Calculated properties

According to revPBE+D3(BJ), ordered In0.25Ga0.75Se0.75S0.25 (space group P3m1) (ε_biax = -2.4% in the (0001) plane) has a calculated energy band gap of 1.38 eV.
In experiments on MgSiO3 (enstatite, Pbca), the band gap is 8.8 eV (300 K, normal-incidence specular reflectance). According to PBE0, high-temperature clinoenstatite (magnesium metasilicate) has a calculated energy band gap of 7.35 eV.